Calculated properties

Q: What does LDA give for a neutral Al vacancy (next to 4 As) in Al4PAs2Sb in P3m1 (32-atom cell) (remark: doubtful: the moment doesn't fit the electron count, so bands are partly filled on this k-mesh)?
A: The calculated widest band gap in the vicinity of the Fermi level is 0.514 eV and the calculated energy separation between the highest filled and lowest empty states is 0.000 eV.

Q: What does PBE+SOC give for AuBe in P2$_{1}$3 (remark: doubtful: it includes the strain energy of another functional's geometry)?
A: The ΔE$_{f}$ is -0.2 eV per atom.

Q: What does PBE+D3(BJ) give for a nanosheet of HfTe$_{2}$ in P-3m1 (thickness 1 layer)?
A: The ΔE$_{f}$ is -0.7 eV per atom.

Task: estimate the PBE result for a neutral vacancy on the magnesium sublattice in MgMnS$_{2}$ in Pm (calculated in a cell of 32 atoms) (remark: doubtful: the moment doesn't fit the electron count, so bands are partly filled on this k-mesh).
Answer: net spin magnetisation per cell 1.224 Bohr magnetons and maximum local spin moment 4.183 Bohr magnetons